Crystal  Case  Theory  Remark  Stable charge with the Fermi level at the VBM of amorphous Hf0.5Zr0.5O2 [e]  Stable charge with the Fermi level at the CBM of amorphous Hf0.5Zr0.5O2 [e]
V_O–2H complex near the interface of a-Hf₀.₅Zr₀.₅O₂ on a-SiO₂  1.2 Å into the a-Hf₀.₅Zr₀.₅O₂ from interface 1  HISS  one site in one model; shallow levels aren't counted; the passivant doesn't stay bonded at the defect; a nearby site is lower; a lower state of another sort isn't counted; its depth differs with its charge  4  2